Computed values

PBEsol run on tetragonal CCaO2Sc2 (100) [I4/mmm], 3.9 Å film finished: ionization energy = 2.40 eV
PBE run on cubic Mg-Ni-Sn compound MgNi2Sn (110) [Fm-3m], 4.4 Å film finished: vacuum work function = 3.81 eV
PET-MAD-S 1.6 (machine-learned potential) run on rhombohedral V-Bi compound V3Bi2 [R-3m] finished: maximum zone-centre phonon frequency ω_max of the modelled cell = 245.0 cm^-1
PBEsol run on tetragonal tantalum silicide Ta2Si (101) [I4/mcm], 7.8 Å film finished: average nearest-neighbor distance = 2.566 Å, slab thickness between the outermost nuclei = 6.220 Å, minimum interatomic distance = 2.488 Å